DFT results

NaCrS2 [P-3m1] by HSE -> highest spin magnetic moment among all atomic sites 2.957 Bohr magnetons; vs measured: NaCrS2 (R-3m): ordered moment 2.48 μB (for Cr, powder neutron diffraction)
MnCoFe2 [P4/mmm], uniaxial [001] strain of +0.75% by GGA-PBEsol -> V/N 10.8 Å³/atom
GeAs2S2Te2 [Pmm2], at 0.5 GPa by r²SCAN -> V/N 25.3 Å³/atom
Hf4NbN4 [I4/m] by r²SCAN -> bulk modulus K 254 GPa